RPBE gives Sn_3 on F-terminated TiN(111), F filling every site of the next N layer (unreacted on the surface) (remark: the same calculation in r2SCAN+rVV10 missed its lab check; an idealized termination) an energy difference between heaped or upright and flat-lying structures (former minus latter) of 0.00 eV.
rev-vdW-DF2 gives Zn_6 cluster on the clean GaN(10-10) surface (unreacted on the surface) (remark: the same calculation in r2SCAN+rVV10 missed its lab check; a larger cell may hold a lower, longer shape) an energy difference between heaped or upright and flat-lying structures (former minus latter) of 0.32 eV.
r2SCAN+rVV10 gives a 5-atom Zn cluster on monolayer 1T-SnS2 (unreacted with the surface) (remark: this method missed its lab check; rests on an intact structure that is metastable against reacting with the surface; the flat form isn't level) an energy difference between heaped or upright and flat-lying structures (former minus latter) of -0.02 eV.
HSE06+D3(BJ)//r2SCAN+rVV10 predicts that the Zn cluster of 4 atoms on β-Si3N4(10-10) carrying 4.5 NH2/nm² and 4.5 NH/nm² (unreacted on the surface) (remark: the same calculation in r2SCAN+rVV10 missed its lab check; may include a change of the surface itself) has an energy difference between heaped or upright and flat-lying structures (former minus latter) of -0.37 eV.
HSE06+D3(BJ)//r2SCAN+rVV10 predicts that Bi_6 on single-layer MoSe2 (unreacted on the surface) (remark: the same calculation in r2SCAN+rVV10 missed its lab check; the flat form isn't level) has an energy difference between heaped or upright and flat-lying structures (former minus latter) of -2.10 eV.
r2SCAN+rVV10 gives the Sb_4 cluster on W(110) with a 1/2 ML (2×1) O overlayer in threefold hollows (unreacted on the surface) (remark: this method missed its lab check; a larger cell may hold a lower, longer shape; the flat form isn't level) an energy difference between heaped or upright and flat-lying structures (former minus latter) of 0.94 eV.
r2SCAN+rVV10 gives Ag_5/TiO2(110) (rutile, clean surface) (unreacted on the surface) (remark: this method missed its lab check; the heaped form may be barely stable, or a saddle; depends on the slab's thickness) an energy difference between heaped or upright and flat-lying structures (former minus latter) of 0.57 eV.
HSE06+D3(BJ)//r2SCAN+rVV10 gives Fe_4 cluster on the clean AlN(10-10) surface (unreacted on the surface) (remark: the same calculation in r2SCAN+rVV10 missed its lab check; the flat form isn't level) an energy difference between heaped or upright and flat-lying structures (former minus latter) of 1.26 eV.
rev-vdW-DF2 predicts that Sn_5 on single-layer MoTe2 (unreacted on the surface) (remark: the same calculation in r2SCAN+rVV10 missed its lab check) has an energy difference between heaped or upright and flat-lying structures (former minus latter) of -0.66 eV.
r2SCAN+rVV10 predicts that Pt_6 cluster on the clean NiAl(110) surface (unreacted on the surface) (remark: this method missed its lab check; a larger cell may hold a lower, longer shape) has an energy difference between heaped or upright and flat-lying structures (former minus latter) of 0.77 eV.
DFT (PBEsol) gives Ag cluster with 6 atoms on Rh(111) (unreacted on the surface) (remark: the same calculation in r2SCAN+rVV10 missed its lab check) an energy difference between heaped or upright and flat-lying structures (former minus latter) of 0.70 eV.
r2SCAN+rVV10 gives Zn cluster with 2 atoms on Ag(111) (unreacted on the surface) (remark: this method missed its lab check) an energy difference between heaped or upright and flat-lying structures (former minus latter) of 0.71 eV.
rev-vdW-DF2 gives Rh_6 cluster on the clean m-WO3(001) surface (unreacted on the surface) (remark: the same calculation in r2SCAN+rVV10 missed its lab check; may include a change of the surface itself; the program warned about an electronic state; the flat form isn't level) an energy difference between heaped or upright and flat-lying structures (former minus latter) of -2.09 eV.
rev-vdW-DF2 gives the Bi cluster of 4 atoms on the hydroxylated α-Al2O3(0001) surface, with 15.3 bridging OH per nm² (unreacted on the surface) (remark: the same calculation in r2SCAN+rVV10 missed its lab check; the flat form isn't level) an energy difference between heaped or upright and flat-lying structures (former minus latter) of -1.62 eV.
r2SCAN+rVV10 predicts that Al_4 cluster on the clean RuAl(110) surface (unreacted on the surface) (remark: this method missed its lab check; a larger cell may hold a lower, longer shape; the slab's magnetism may be an artefact) has an energy difference between heaped or upright and flat-lying structures (former minus latter) of 1.34 eV.
r2SCAN+rVV10 predicts that the Fe_n cluster (n = 3) on silylated α-cristobalite SiO2(101) (OSiMe3 coverage 2.4 nm⁻², OH coverage 2.4 nm⁻²) (unreacted on the surface) (remark: this method missed its lab check; may include a change of the surface itself; an atom lies within the surface; rests on an intact structure that is metastable against reacting with the surface) has an energy difference between heaped or upright and flat-lying structures (former minus latter) of -0.24 eV.
r2SCAN+rVV10 predicts that Mn_3 cluster on the clean InP(110) surface (unreacted on the surface) (remark: this method missed its lab check; an atom lies within the surface; rests on an intact structure that is metastable against reacting with the surface; the flat form isn't level) has an energy difference between heaped or upright and flat-lying structures (former minus latter) of -0.02 eV.
RPBE gives a 6-atom Nb cluster on bare distorted cubic TaN(100) (unreacted on the surface) (remark: the same calculation in r2SCAN+rVV10 missed its lab check; rests on an intact structure that is metastable against reacting with the surface; a soft, vacancy-free slab, unlike the real crystal) an energy difference between heaped or upright and flat-lying structures (former minus latter) of 1.16 eV.
RPBE predicts that Re_5 cluster on the clean ZrN(100) surface (unreacted on the surface) (remark: the same calculation in r2SCAN+rVV10 missed its lab check; the program warned about an electronic state; the flat form isn't level) has an energy difference between heaped or upright and flat-lying structures (former minus latter) of -1.29 eV.
r2SCAN+rVV10 predicts that a 6-atom Nb cluster on bare Ge(100), with buckled dimers (p(2×2)) (unreacted with the surface) (remark: this method missed its lab check; an atom lies within the surface; may include a change of the surface itself; a larger cell may hold a lower, longer shape; rests on an intact structure that is metastable against reacting with the surface; the flat form isn't level) has an energy difference between heaped or upright and flat-lying structures (former minus latter) of -0.91 eV.
RPBE predicts that Zn cluster with 2 atoms on Al(111) (unreacted on the surface) (remark: the same calculation in r2SCAN+rVV10 missed its lab check) has an energy difference between heaped or upright and flat-lying structures (former minus latter) of 0.36 eV.
r2SCAN+rVV10 predicts that an adsorbed Bi4 cluster on the basal plane of monolayer 1T-PtSe2 (unreacted on the surface) (remark: this method missed its lab check) has an energy difference between heaped or upright and flat-lying structures (former minus latter) of -1.36 eV.
rev-vdW-DF2 gives Re_5 cluster on the clean MgO(100) surface (unreacted on the surface) (remark: the same calculation in r2SCAN+rVV10 missed its lab check; the flat form isn't level) an energy difference between heaped or upright and flat-lying structures (former minus latter) of -0.87 eV.
DFT (PBEsol) predicts that a 5-atom Mo cluster on bare monoclinic ZrO2(-111) (unreacted with the surface) (remark: the same calculation in r2SCAN+rVV10 missed its lab check) has an energy difference between heaped or upright and flat-lying structures (former minus latter) of -0.97 eV.
rev-vdW-DF2 gives Fe_3 supported on CH3-passivated Si(111), every top-layer Si atom capped by a single CH3 (unreacted on the surface) (remark: the same calculation in r2SCAN+rVV10 missed its lab check; an atom lies within the surface; may include a change of the surface itself; the lowest form lies wholly beneath the top layer; the two forms lie at unlike depths, so it's no preference of shape; its magnetic state differs between methods; the flat form isn't level) an energy difference between heaped or upright and flat-lying structures (former minus latter) of 1.47 eV.
DFT (PBEsol) gives In_6 cluster on the clean RuO2(110) surface (unreacted on the surface) (remark: the same calculation in r2SCAN+rVV10 missed its lab check; a larger cell may hold a lower, longer shape; the slab's magnetism may be an artefact) an energy difference between heaped or upright and flat-lying structures (former minus latter) of 0.35 eV.
DFT (PBEsol) gives a cluster of 3 In atoms on the clean β-Mo2N(001) surface (unreacted on the surface) (remark: the same calculation in r2SCAN+rVV10 missed its lab check) an energy difference between heaped or upright and flat-lying structures (former minus latter) of 0.75 eV.
DFT (PBEsol) predicts that Re cluster with 5 atoms on Ti(0001) (unreacted on the surface) (remark: the same calculation in r2SCAN+rVV10 missed its lab check; the program warned about an electronic state; the slab's magnetism may be an artefact) has an energy difference between heaped or upright and flat-lying structures (former minus latter) of 1.93 eV.
HSE06+D3(BJ)//r2SCAN+rVV10 gives a 2-atom Ru cluster on hydroxylated monoclinic HfO2(-111), with 2.3 terminal OH and 2.3 bridging OH per nm² (unreacted with the surface) (remark: the same calculation in r2SCAN+rVV10 missed its lab check; rests on an intact structure that is metastable against reacting with the surface) an energy difference between heaped or upright and flat-lying structures (former minus latter) of 0.53 eV.
RPBE predicts that Fe cluster with 4 atoms on Cu(111) (unreacted on the surface) (remark: the same calculation in r2SCAN+rVV10 missed its lab check) has an energy difference between heaped or upright and flat-lying structures (former minus latter) of 0.32 eV.
DFT (PBEsol) gives Mn cluster with 6 atoms on Pt(111) (unreacted on the surface) (remark: the same calculation in r2SCAN+rVV10 missed its lab check) an energy difference between heaped or upright and flat-lying structures (former minus latter) of 1.70 eV.
r2SCAN+rVV10 predicts that Pd cluster with 6 atoms on Ir(111) (unreacted on the surface) (remark: this method missed its lab check; a larger cell may hold a lower, longer shape) has an energy difference between heaped or upright and flat-lying structures (former minus latter) of 1.19 eV.